formula & space group & case & theory & remark & result \\
\hline
pristine (010) facet of Pnma NiSi (smallest lattice constant b) & - & F atom (bonded to Si of the surface; one of 2 alike) of reacted XeF2 (split into Xe (on Ni) and 2 × F (on Si)), θ = 0.89 nm⁻² & r²SCAN on r²SCAN+rVV10 geometries & the thin slab distorts; the surface is metastable, as it has a lower form; other products may be lower & Bader atomic charge q(F) in the electronic ground state -0.87 e; net Bader charge of the core-ionized fluorine atom, core-hole charge included -0.08 e; Bader electrons gained by the adsorbate upon core-hole creation (overestimates the charge transfer) 0.26 \\
(2×2)-O_hcp/Ru(0001) at θ_O = 0.25 & - & F atom (bonded to W; one of 4 alike) of intact adsorbed WF6, θ = 0.99 nm⁻² & r²SCAN on r²SCAN+rVV10 geometries & partly dissociated, with a bond stretched by over 18%; a bond of the surface opens & Bader atomic charge q(F) in the electronic ground state -0.60 e; net Bader charge of the core-ionized fluorine atom, core-hole charge included 0.04 e; Bader electrons gained by the adsorbate upon core-hole creation (overestimates the charge transfer) 0.59; difference between the highest and lowest initial-state F 1s shifts of like atoms 0.29 eV \\
α-Al$_{2}$O$_{3}$ (0001) (hydroxylated, bridging OH: 15.3 nm⁻²) & - & F atom (in a molecule with no bond to the surface; bonded to C; one of 6 alike) of intact adsorbed hexafluoroacetylacetone (enol), θ = 0.73 nm⁻² & r²SCAN on r²SCAN+rVV10 geometries & at best metastable, as a reacted form is lower & Bader atomic charge q(F) in the electronic ground state -0.65 e; difference between the highest and lowest initial-state F 1s shifts of like atoms 0.30 eV \\
alpha-quartz SiO2 & P3221 & Ge on Si's site next to interstitial F, charge -1, atom: F with 1 Ge at 1.84 Å, part of the defect & DFT (r2SCAN) & - & ground-state q$_{Bader}$(F) -0.78 e \\
bare Mo(110) & - & F atom (in F4W; bonded to W, and to Mo of the surface; one of 3 alike) of the adsorbed product of the step WF5* → WF4* + F* (earlier: WF6 dissociates at its bond to F), coverage 0.89 per nm² & r²SCAN on r²SCAN+rVV10 geometries & the product may have lower forms & Bader atomic charge q(F) in the electronic ground state -0.70 e; net Bader charge of the core-ionized fluorine atom, core-hole charge included -0.04 e; Bader electrons gained by the adsorbate upon core-hole creation (overestimates the charge transfer) 0.70; difference between the highest and lowest initial-state F 1s shifts of like atoms 0.32 eV \\
pristine (001) facet of C54-type TiSi$_{2}$ & - & F atom (bonded to C; one of 2 alike) of intact adsorbed CHF3, θ = 0.64 nm⁻² & r²SCAN on r²SCAN+rVV10 geometries & the thin slab distorts; the surface is metastable, as it has a lower form & Bader atomic charge q(F) in the electronic ground state -0.67 e; net Bader charge of the core-ionized fluorine atom, core-hole charge included 0.02 e; Bader electrons gained by the adsorbate upon core-hole creation (overestimates the charge transfer) 0.36 \\
monoclinic HfO$_{2}$($\bar{1}$11) fluorinated to 18.3 F atoms/nm² & - & surface F atom (bonded to 2 Hf; 0.5 Å below the adsorbate-free surface's top heavy atom) beside intact adsorbed SiMe3(NMe2), θ = 0.76 nm⁻² & r²SCAN on r²SCAN+rVV10 geometries & the surface is metastable, as it has a lower form; a bond of the surface opens & Bader atomic charge q(F) in the electronic ground state -0.75 e; net Bader charge of the core-ionized fluorine atom, core-hole charge included -0.01 e \\
clean CoSi$_{2}$(111) surface with Si–Co–Si trilayer termination & - & F atom (in C2F3O; bonded to C; one of 3 alike) of reacted CF3COOH (split into OH (on Co and Si) and C2F3O (on Co and Si)), θ = 0.91 nm⁻² & r²SCAN on r²SCAN+rVV10 geometries & other products may be lower & Bader atomic charge q(F) in the electronic ground state -0.66 e; net Bader charge of the core-ionized fluorine atom, core-hole charge included 0.04 e; Bader electrons gained by the adsorbate upon core-hole creation (overestimates the charge transfer) 0.58; difference between the highest and lowest initial-state F 1s shifts of like atoms 0.15 eV \\